Calculated properties

[r2SCAN+rVV10] film of Bi (0001) on Zr-terminated Zr₂SnC (0001) (211 MAX structure): reversible work per unit area to separate the interface into two free surfaces = 1.65 J/m², metal–substrate work of adhesion W_a (not exceeding 2σ_metal) = 0.622 J/m², wetting angle θ = 0 °, equilibrium interface separation d_eq = 2.53 Å
[r2SCAN+rVV10] orthorhombic Pd₂B (110) on a tetragonal ScVO₄ (100) substrate (remark: this method failed a lab check: work of separation): work per unit area to separate the interface into two free surfaces = 0.771 J/m²
[r2SCAN+rVV10] bcc Na (111) on an orthorhombic Cu₃Ge (100) substrate, coincidence cell 4: work per unit area to separate the interface into two free surfaces = 1.17 J/m², minimum interfacial distance = 2.65 Å, work function of Na minus that of Cu₃Ge = -2.26 eV
[DFT-r2SCAN] Sc solute in Cu: dγ_SF/dc = -2.17 mJ/m² per at.%, stacking fault energy of the pure metal = 51.1 mJ/m², volume increase per atom of solute in solid solution = 9.34 Å³
[r2SCAN+rVV10] R-3c AlF3(11-20) on Fm-3m PbSe(110), fit 2: work per unit area to separate the interface into two free surfaces = 0.586 J/m², minimum interfacial distance = 2.54 Å, interfacial dipole shift = 2.49 eV
[r2SCAN+rVV10 with HSE06 band edges] rhombohedral Ga₂O₃ (011̄2)/rhombohedral GaF₃ (011̄2) heterojunction: valence band discontinuity ΔE_v (positive if higher in Ga₂O₃) = 2.25 eV, conduction band discontinuity ΔE_c (positive if higher in Ga₂O₃) = -0.881 eV
[DFT-r2SCAN] Ca₃LaAu₂ (space group Pmc2₁): average volume per atom = 30.2 Å³/atom
[r2SCAN+rVV10] Pm-3m ScAl3(110) on Cmcm CaTi2O4(001): work per unit area to separate the interface into two free surfaces = 1.84 J/m², minimum interfacial distance = 1.80 Å, work function of ScAl₃ minus that of CaTi₂O₄ = 0.751 eV
[r2SCAN+rVV10] cubic Co₂MnSi (110) on a perovskite CaSnO₃ (100) substrate: minimum interfacial distance = 1.78 Å, interfacial dipole shift = 0.669 eV
[r2SCAN+rVV10] hexagonal Hf₅Al₃N (101̄0) on a fcc Au (110) substrate, coincidence cell 2: work per unit area to separate the interface into two free surfaces = 3.97 J/m², minimum interfacial distance = 2.53 Å, work function of Hf₅Al₃N minus that of Au = -0.296 eV
[r2SCAN+rVV10 with HSE06 band edges] PtSeS/MoS₂ van der Waals heterostructure (remark: this method failed a lab check: barrier for holes): valence band discontinuity ΔE_v (positive if higher in MoS₂) = 0.449 eV
[r2SCAN+rVV10] F-43m BAs(110) on Amm2 BaTiO3(100), fit 4: work per unit area to separate the interface into two free surfaces = 0.804 J/m², minimum interfacial distance = 1.39 Å, interfacial dipole shift = 0.687 eV